Calculated properties

When a S substitutional on Se in Hf6PtSe2 in P31m (site fraction 1/12) is calculated with HSE06, the DOS within ~0.4 eV of EF is 0.427 states/eV per atom. We ran r2SCAN on a neutral Pd vacancy in Y4PdS2 in Cmcm (28-atom cell) and found that its avg. 1NN radial relaxation around the defect (+ outward, − inward) is -0.001 Å and its largest displacement of a host atom is 0.126 Å. We ran PBEsol on a neutral vacancy on the Zn sublattice (site 4 of 4) in CdS3Zn2 in Cm (36-site supercell) (remark: doubtful: the moment doesn't fit the electron count, so bands are partly filled on this k-mesh) and found that its total spin magnetic moment of the cell is 0.500 Bohr magnetons and its largest atomic spin magnetic moment is 0.078 Bohr magnetons. When a Sr substitutional on La in Al3Ir2La in P6/mmm (site fraction 1/6) is calculated with r2SCAN, the DOS within ~0.4 eV of EF is 0.530 states/eV per atom. We ran HSE06 on an In5Ti2Zr(100) slab in I4/mmm (8.5 Å slab) and found that its calculated electronic band gap is 0.00 eV. When the (101) surface of Fe5Co3Pt2 in P4/mmm (10.8 Å film) is calculated with PBEsol, the work function Φ is 4.43 eV. When a neutral Pd vacancy in kotulskite (PdTe) in P63/mmc (32-atom cell) is calculated with optB88-vdW, the DOS within ~0.4 eV of EF is 0.536 states/eV per atom. We ran PBEsol on a Sc6Se5Zn(010) slab in C2/m (11.4 Å slab) and found that its work function Φ is 3.11 eV. We ran MS-PBEl on a ClO4PU(001) slab in Cmcm (3.5 Å slab) (remark: doubtful: it includes the strain energy of another functional's geometry) and found that its surface energy per unit area is 0.52 J/m². We ran PBEsol+U on SmMnSi in P4/nmm and found that its DOS within ~0.2 eV of EF is 0.946 states/eV per atom, its spin polarisation in the vicinity of the Fermi level is -19.82 % and its largest atomic spin magnetic moment is 5.715 Bohr magnetons. When an AsGaInSb(11-20) slab in P3m1 (4.3 Å slab) is calculated with PBEsol, the valence band maximum below the vacuum level is 5.22 eV. We ran r2SCAN on Al8Fe3RuTi4 in P-43m and found that its effective mass of electrons is 3.81 m₀. We ran r2SCAN on the (010) surface of TiSn2 in Fddd (4.8 Å film) and found that its DOS within ~0.2 eV of EF is 0.567 states/eV per atom. We ran PBEsol on the (100) surface of FrK2NbO4 in I-42m (9.7 Å film) and found that its surface energy per unit area is 0.37 J/m². When the (110) surface of CoPt4Zn in P4/mmm (7.7 Å film) is calculated with PBEsol, the DOS within ~0.2 eV of EF is 0.943 states/eV per atom, the spin polarisation in the vicinity of the Fermi level is -31.36 % and the largest atomic spin magnetic moment is 2.037 Bohr magnetons. When the (110) surface of NaAuC2 in P4/mmm (13.1 Å film) is calculated with r2SCAN, the valence band maximum below the vacuum level is 5.56 eV.